Computed values

a collision-limit estimate on ωB97M(2)//PBE0-D3(BJ) predicts that the gas-phase reaction Si(GeH3)(NMe2)3 → Si(NMe2)3 + GeH3 (remark: not checked against measurements) has a maximum possible log10 k∞ at 200 °C, k∞ in s⁻¹ of -15.8, a maximum possible log10 k∞ at 300 °C, k∞ in s⁻¹ of -9.7 and a maximum possible log10 k∞ at 400 °C, k∞ in s⁻¹ of -5.5.
a collision-limit estimate on ωB97M-V//PBE0-D3(BJ) gives the gas-phase reaction WCl5(AsH3) → WCl5 + AsH3 (remark: not checked against measurements; spin-orbit coupling is treated only roughly) a maximum possible log10 k∞ at 200 °C, k∞ in s⁻¹ of 11.9 and a maximum possible log10 k∞ at 300 °C, k∞ in s⁻¹ of 12.8.
a collision-limit estimate on PBE0-D3(BJ) gives the gas-phase reaction InBr3(thf) → InBr3 + THF (thf: tetrahydrofuran) (remark: not checked against measurements) a maximum possible log10 k∞ at 200 °C, k∞ in s⁻¹ of 7.5, a maximum possible log10 k∞ at 300 °C, k∞ in s⁻¹ of 9.4 and a maximum possible log10 k∞ at 400 °C, k∞ in s⁻¹ of 10.7.
a collision-limit estimate on ωB97M-V//PBE0-D3(BJ) predicts that the gas-phase reaction BCl2(NSi2H6) → BCl2 + NSi2H6 (NSi2H6: disilylamido) (remark: not checked against measurements) has a maximum possible log10 k∞ at 200 °C, k∞ in s⁻¹ of -43.0, a maximum possible log10 k∞ at 300 °C, k∞ in s⁻¹ of -32.0 and a maximum possible log10 k∞ at 400 °C, k∞ in s⁻¹ of -24.3.
a collision-limit estimate on r2SCAN-D4//PBE0-D3(BJ) predicts that the gas-phase reaction InHCl2 → InHCl + Cl (remark: not checked against measurements) has a maximum possible log10 k∞ at 200 °C, k∞ in s⁻¹ of -24.9, a maximum possible log10 k∞ at 300 °C, k∞ in s⁻¹ of -17.6 and a maximum possible log10 k∞ at 400 °C, k∞ in s⁻¹ of -12.5.
a collision-limit estimate on PBE0-D3(BJ) predicts that the gas-phase reaction CoI(CO)4 → Co(CO)4 + I (remark: not checked against measurements) has a maximum possible log10 k∞ at 200 °C, k∞ in s⁻¹ of 0.6, a maximum possible log10 k∞ at 300 °C, k∞ in s⁻¹ of 3.5 and a maximum possible log10 k∞ at 400 °C, k∞ in s⁻¹ of 5.5.
a collision-limit estimate on ωB97M(2)//PBE0-D3(BJ) gives the gas-phase reaction AlF(OH)2 → Al(OH)2 + F (remark: not checked against measurements) a maximum possible log10 k∞ at 200 °C, k∞ in s⁻¹ of -54.5, a maximum possible log10 k∞ at 300 °C, k∞ in s⁻¹ of -42.1 and a maximum possible log10 k∞ at 400 °C, k∞ in s⁻¹ of -33.3.
a collision-limit estimate on ωB97M-V//PBE0-D3(BJ) gives the gas-phase reaction LaCp3(NCMe) → LaCp3 + MeCN (NCMe: acetonitrile) (remark: not checked against measurements) a maximum possible log10 k∞ at 200 °C, k∞ in s⁻¹ of 9.5, a maximum possible log10 k∞ at 300 °C, k∞ in s⁻¹ of 10.8 and a maximum possible log10 k∞ at 400 °C, k∞ in s⁻¹ of 11.7.
a collision-limit estimate on CCSD(T)//PBE0-D3(BJ) predicts that the gas-phase reaction MoCl5(PH3) → MoCl5 + PH3 (remark: not checked against measurements) has a maximum possible log10 k∞ at 200 °C, k∞ in s⁻¹ of 9.6, a maximum possible log10 k∞ at 300 °C, k∞ in s⁻¹ of 10.8 and a maximum possible log10 k∞ at 400 °C, k∞ in s⁻¹ of 11.7.
a collision-limit estimate on PBE0-D3(BJ) predicts that the gas-phase reaction SbCl2(SMe) → SbCl2 + SMe (remark: not checked against measurements) has a maximum possible log10 k∞ at 200 °C, k∞ in s⁻¹ of -8.4, a maximum possible log10 k∞ at 300 °C, k∞ in s⁻¹ of -3.7 and a maximum possible log10 k∞ at 400 °C, k∞ in s⁻¹ of -0.4.
a collision-limit estimate on PBE0-D3(BJ) gives the gas-phase reaction Y(OiPr)3 → Y(OiPr)2 + OiPr (remark: not checked against measurements) a maximum possible log10 k∞ at 200 °C, k∞ in s⁻¹ of -30.0, a maximum possible log10 k∞ at 300 °C, k∞ in s⁻¹ of -21.5 and a maximum possible log10 k∞ at 400 °C, k∞ in s⁻¹ of -15.5.
a collision-limit estimate on r2SCAN-D4//PBE0-D3(BJ) gives the gas-phase reaction BH2I → BH2 + I (remark: not checked against measurements) a maximum possible log10 k∞ at 200 °C, k∞ in s⁻¹ of -22.3, a maximum possible log10 k∞ at 300 °C, k∞ in s⁻¹ of -15.6 and a maximum possible log10 k∞ at 400 °C, k∞ in s⁻¹ of -10.8.